First-principles data

Crystal; Method; d_min(adatom–Re) at the saddle point of the lowest-energy hopping path [Å]; Vertical distance above the clean surface's outermost atom at the saddle of the minimum-barrier hop [Å]; Bader charge at the saddle point for the most favorable hop [e]; Magnitude of the adatom's Hirshfeld spin moment at the transition state of the lowest-barrier hop [Bohr magnetons]
Al adatom on Re(0001); r2SCAN+rVV10; 2.50; 2.03; 1.00; 0.00